Computed values

Task: estimate the DFT-HSE06 result for a dangling bond on a Si atom back-bonded to three O atoms near the interface between nitrided SiO₂ and Si(001) (at a depth of 5.9 Å in amorphous SiO₂ from interface 1) (remark: one site in one model; this method missed its lab check).
Answer: isotropic Si-29 hyperfine coupling of the atom with the most spin (charge state 0) -1101.6 MHz

Q: What does DFT-HSE06 give for a C vacancy near the interface of SiO2 on the polar faces of 4H-SiC (1.3 Å into the 4H-SiC from interface 1, the Si face, (0001), of 4H-SiC against SiO2, at a site bonded to 4 Si) (remark: one site in one model; the defect moves or rebonds away from this site; this method missed its lab check)?
A: The isotropic Si-29 hyperfine coupling of the atom with the most spin (charge state +1) is -631.0 MHz.